Task: estimate the HSE result for yttrium substituting for zirconium (Y_Zr) in monoclinic zirconium dioxide (charge +1, spin 1, about C1 symmetry, nucleus: O with 3 Zr at 2.07 to 2.14 Å, 5.01 Å from the atom with the most spin) (remark: a lower, rearranged state exists).
Answer: oxygen-17 hyperfine interaction tensor eigenvalue closest to zero -0.01 MHz, ¹⁷O principal hyperfine coupling constant (middle by magnitude) 0.14 MHz, ¹⁷O HFC principal value Aii (greatest in magnitude) -6.68 MHz and core contribution to the ¹⁷O Fermi contact term 1.87 MHz

Task: estimate the r2SCAN ΔSCF on r2SCAN+rVV10 geometries result for a Zr atom (bonded to 4 Cl, and to 2 N of the surface) of intact adsorbed ZrCl4 on AlN(10-10) fully covered with Al-NH2 and N-H groups (one NH2 per top Al, one H per top N) (coverage 1.08 per nm²) (remark: its lab check passed, but had no case like this; its calibration, in a metal, may not carry over; less sure for a transition metal in a compound).
Answer: Zr 3d5/2 core-level binding energy (CLBE, from the surface's pre-adsorption vacuum level, aligned to one measured peak) 186.20 eV

Q: What does CCSD(T)//ωB97X-D3(BJ) give for the gas-phase protolysis TiCl2F2 + HF → TiClF3 + HCl (remark: the same calculation in ωB97M-V missed its lab check on activation energies; its basis overbinds saddles with such heavy atoms, so the barrier is probably too low)?
A: The enthalpy barrier at 298 K with respect to the free reactants on the singlet potential energy surface is 28.6 kJ mol⁻¹.

Task: estimate the r2SCAN-D4//ωB97X-D3(BJ) result for the gas-phase ion-pair formation e⁻ + SiF3(SMe) → SiF3⁻ + SMe⁺ (rearranged) + e⁻ (remark: not checked against measurements).
Answer: reaction threshold energy from thermochemistry at 0 K 9.64 eV

Task: estimate the r2SCAN on r2SCAN+rVV10 geometries result for a C atom (in C3H9Si; bonded to 3 H and Si; one of 3 alike) of the adsorbed product of the step SiMe3(NMe2) → SiMe3* + NMe2* on hydroxyl-free, siloxane-reconstructed α-quartz SiO2(0001) surface (coverage 0.70 per nm²) (remark: the product may have lower forms).
Answer: ground-state QTAIM charge of C -0.78 e, q_Bader(C) with the core hole (hole charge included) -1.41 e, increase in the adsorbate's Bader electron population with the core hole (an overestimate of the charge transfer) 0.08 and max–min spread in initial-state C 1s chemical shifts among like atoms 0.09 eV

Task: estimate the r²SCAN result for a Ga atom (bonded to 5 O at 1.85 to 2.10 Å) in a-In–Ga–Zn–O with cation ratio In:Ga:Zn = 1:4:1 (defect-free, quenched sample 4) (remark: such values missed their lab check; a learned potential made the glass).
Answer: C_Q (e²qQ/h) of ⁷¹Ga -18.3 MHz and electric-field-gradient (EFG) asymmetry η 0.26

Task: estimate the r²SCAN result for the O interstitial at the a-SiO2/a-InGaZnO4 interface, structural model 2 (1.9 Å into the amorphous SiO2 from interface 2, bonded to 1 O at charge +1, bonded to 1 In + 1 Si at charge -2) (remark: one site in one model; includes a wider rearrangement of the stack; the defect moves or rebonds away from this site; not converged with the cell's size; the same calculation in HSE06 missed its lab check).
Answer: (0/-2) charge transition level above the a-InGaZnO4 VBM 0.73 eV

Task: estimate the harmonic transition-state theory on rev-vdW-DF2 result for Mo(C6H6)(CO)3* → Mo(CO)3* + C6H6* on NH-precovered Mo(110) (9.1 NH/nm²) (1.75 nm² cell) (remark: this method missed its lab check on clean surfaces' barriers; counts from the reactant's rearranged layer; the top may be too high, as its layer is in a higher form than the reactant's; only an estimate, as no saddle converged; may be too fast, as any rise to the separated fragments isn't counted).
Answer: log10 of the reactive sticking probability at 300 °C, assuming no blocking by the layer 0.0

Q: What does r2SCAN+rVV10 give for one Ne atom in a-Zr2Al2O7 (remark: not checked against measurements; a learned potential made the glass)?
A: The median lowest-site insertion energy E_ins (5 cells, free-gas reference, negative = bound) is 0.27 eV and the ΔE_sol with ZPE (most stable site, relative to the free gas, < 0 if bound, median of 5 cells) is 0.31 eV.

Q: What does r2SCAN+rVV10 give for the band of the wag of NH2 bonded to Hf and Si (mixed with the twist of NH2 bonded to Hf and Si; the higher in wavenumber of 2 such; one mode per cell) at the reacting site before the step N-HfCl(NH2)2* + NH3 → N-Hf(NH2)3* + HCl (earlier: HfCl4 binds at N-H and loses Cl as HCl, then NH3 replaces the grafted group's Cl with NH2, releasing HCl (twice)) on β-Si3N4(0001) with 6.0 NH2 and 6.0 NH per nm² (1.5 nm² cell) (remark: not checked against measurements)?
A: The infrared band strength per cell for out-of-plane polarisation is 20 km/mol.

Task: estimate the LAK on r2SCAN geometries result for BP (F-43m) at 3.12% Te occupancy of the P site (1.3×10²¹ Te atoms per cm³) (periodic array of neutral dopants, at the undoped r2SCAN lattice, no spin-orbit coupling) (remark: not checked against measurements).
Answer: rigid-band Fermi level above the CBM of the pristine host at the same electron density 0.296 eV and rigid-band DOS at EF of the host at the same n-type carrier concentration 6.9e+21 per eV per cm³

Task: estimate the r2SCAN on HSE06 geometries result for ruthenium substituting for tin (Ru_Sn) in cassiterite (tin dioxide) (charge 0, spin 1, about D2h symmetry, nucleus: O with 1 Ru at 1.99 Å and 2 Sn at 2.10 Å, 1.99 Å from the atom with the most spin, mean of 2 alike) (remark: in a test radical the isotropic part was over 25% off the all-electron value).
Answer: isotropic hyperfine interaction with the oxygen-17 nucleus -5.18 MHz and axial component of the ¹⁷O hyperfine tensor, (A∥ − A_iso)/2 -5.10 MHz

Task: estimate the harmonic transition-state theory on r2SCAN+rVV10//rev-vdW-DF2 result for ligand dissociation Ir(CH3C(O)CHC(CH2)O)(CO)2* → Ir(CO)2* + CH3C(O)CHC(CH2)O* on the (100) facet of Ir (remark: the same calculation in rev-vdW-DF2 missed its lab check on barriers; no saddle was found on the path).
Answer: log10 k_fwd (s⁻¹) at 200 °C 7.7, log10 k_fwd (s⁻¹) at 300 °C 8.8, log10 k_fwd (s⁻¹) at 400 °C 9.6 and log10(k_rev/s⁻¹) at 300 °C, per site at unit coverages 6.5

Q: What does r2SCAN on r2SCAN+rVV10 geometries give for a surface O atom (bonded to 2 Hf, and to C of the adsorbate; 0.2 Å above the adsorbate-free surface's top heavy atom) beside intact adsorbed CO on bare (001) surface of monoclinic HfO2 (coverage 0.95 per nm²) (remark: the surface is metastable, as it has a lower form; a bond of the surface opens)?
A: The ground-state QTAIM charge of O is -1.25 e and the q_Bader(O) with the core hole (hole charge included) is -0.74 e.

Q: What does r2SCAN+rVV10 give for Gd-doped polar orthorhombic HfO2 (Pca2₁) with Gd on 6.25% of cation sites and charge-compensating vacancies on 1.56% of O sites ((001) film at +1% biaxial strain, one quasi-random Hf30Gd2O63 cell, lowest unconstrained path found for polarization reversal in 32 formula units) (remark: not checked against measurements; the path passes a structure below both polar states)?
A: The ferroelectric switching barrier is 23.1 meV per formula unit.

Q: What does r2SCAN+rVV10 give for single Zr adatom on a free-standing pristine 1T-PtS2 monolayer (remark: not checked against measurements; may not be converged; at its deepest site the atom has taken the place of one Pt, which it pushed off)?
A: The Eb for penetration through the sheet, from the most stable site is 2.66 eV.

Q: What does B3LYP-D4/C-PCM give for the intermediate in the aqueous cleavage of the In-P bond of In(OH)2(H2O)-PH2 (a cluster model of InP) by OH⁻ (2 further explicit waters, etchant at 1 mol/L, hydrolysis; at this point: with the bond broken and no new group other than water on the metal)?
A: The distance between the central In and the leaving P is 4.331 Å.

Task: estimate the transition-state theory on r2SCAN+rVV10 result for the etch step CH3Cl(g) → CH3 (on 1 O) + Cl (on 1 Al), with the surface's O-Al and O-Al formed, and O-Al parted (CH3Cl breaking its C-Cl bond) on unterminated a-Al2O3 slab (1.11 nm² cell) (remark: not checked against measurements; one patch of a glass that a learned potential made).
Answer: base-10 logarithm of the reaction rate in s⁻¹ per unoccupied site, starting from the gaseous reactant at 1 Torr and 250 °C 0.5, base-10 logarithm of the reaction rate in s⁻¹ per unoccupied site, starting from the gaseous reactant at 1 Torr and 600 °C 1.3, log10 of the elementary-step rate constant in s⁻¹ from the adsorbed state at T = 25 °C -3.3, log10 of the elementary-step rate constant in s⁻¹ from the adsorbed state at T = 250 °C 3.5 and log10 of the elementary-step rate constant in s⁻¹ from the adsorbed state at T = 600 °C 7.1

Q: What does PBE0-D3(BJ) on r2SCAN+rVV10 geometries give for the reaction Si-C + H2 → Si-H + H-C of one molecule with one Si-C bond in amorphous Si46N32C26H28 (SiCN:H, [H] = 21 at.%) (at one 1.9 Å bond picked as typical, with the attacked Si bonded to 3 N and 1 C, and the leaving C to 1 H and 3 Si at angles of 87°, 123° and 136° to the bond) (remark: the same calculation in r2SCAN+rVV10 missed its lab check on reaction energies; the glass is a bond-switching model; this glass's gap and easiest reactions may be those of defects)?
A: The energy change on reaction, starting from the free gas and the gas-free glass (negative when favoured) is 2.00 eV.

Task: estimate the ωB97M-V/C-PCM//B3LYP-D4 result for Si-O bond breaking by HF(aq) in SiO2 modeled as a SiF3-OSi(OH)3 cluster (4 further explicit waters, etchant at 1 mol/L, associative path) (remark: this method missed its lab check).
Answer: free energy of activation ΔG_act (25 °C, max. rise from reactants or any prior minimum) 35.9 kJ mol⁻¹ and log10 of the per-bond transition state theory rate in s⁻¹ at 25 °C in 1 M etchant 6.5

Task: estimate the r²SCAN result for an O atom (bonded to 2 In and 1 Ga; 2.75 Å from the defect) at an O vacancy holding two H (charge 0; as two H on metals; the missing O was bonded to 2 In and 2 Zn; nearest metals Zn at 1.8 Å, In at 2.2 Å, In at 2.4 Å, Zn at 2.6 Å and Ga at 3.3 Å) in a-In–Ga–Zn–O with cation ratio In:Ga:Zn = 1:1:2 (remark: such values missed their lab check; a learned potential made the glass).
Answer: nuclear quadrupole coupling constant C_Q of ¹⁷O 4.28 MHz and electric-field-gradient (EFG) asymmetry η 0.42

Q: What does r2SCAN ΔSCF on r2SCAN+rVV10 geometries give for a C atom (bonded to 2 F and C, and to Ta of the surface; C-F 1.37 to 1.47 Å, C-C 1.51 Å, C-surface Ta 2.28 Å) of intact adsorbed hexafluorobutadiene on distorted, bare (100) slab of cubic TaN (coverage 0.65 per nm²) (remark: its lab check passed, but had no case like this; the thin slab distorts; the surface is metastable, as it has a lower form; the slab is probably too thin, so it may be 0.4 eV off; at best metastable, as a reacted form is lower)?
A: The C 1s binding energy (referenced to the Fermi level, calibrated to one measured line) is 288.31 eV.

Task: estimate the ωB97M-V//ωB97X-D3(BJ) result for the gas-phase abstraction Nb((CH3)3CN)(N(CH3)2)3 + OH → Nb(CH3C(CH2)(CH3)N)(N(CH3)2)3 + H2O (remark: this method missed its lab check on transition metals' reaction enthalpies).
Answer: 298 K reaction enthalpy -55.5 kJ mol⁻¹, reaction Gibbs energy ΔrG at 100 °C and 1 bar -67.4 kJ mol⁻¹, reaction Gibbs energy ΔrG at 200 °C and 1 bar -70.4 kJ mol⁻¹, reaction Gibbs energy ΔrG at 300 °C and 1 bar -73.4 kJ mol⁻¹ and reaction Gibbs energy ΔrG at 400 °C and 1 bar -76.5 kJ mol⁻¹

Task: estimate the GGA-PBEsol result for the O adatom on the (110) surface of nickel monoaluminide (NiAl) (Pm-3m) (unreconstructed, with the step along [1-11], on the vicinal (5 4 -1) surface with terraces 10.5 Å wide, one O per 9.9 Å of step, with O in the terrace's middle, bonded to 2 Al of the terrace and 1 Ni of the terrace).
Answer: height above the unrelaxed terrace, the lower of its 2 distinct values 1.11 Å, adsorbate height above the unrelaxed terrace (higher of 2 distinct values) 1.12 Å, minimum O–Al separation (smallest of its 2 different values) 1.80 Å and d_min(O–Al), higher of 2 distinct values 1.81 Å